Computed values

Compound  Case  Theory  Remark  Bader charge of Si (ground state) [e]  Bader charge of Si (with the core hole, counting its charge) [e]
a-Si3N4 with 4.3 NH2/nm² and 4.3 NH/nm²  surface Si atom (bonded to 4 N; 3.6 Å below the adsorbate-free surface's top heavy atom) beside reacted MeSO3H (split into CH3O3S (on Si) and H (on N)), adsorbate coverage of 0.86 per nm²  r2SCAN on r2SCAN+rVV10 geometries  one small patch, and a learned potential made the glass; the surface is metastable, as it has a lower form; other products may be lower  3.06  2.97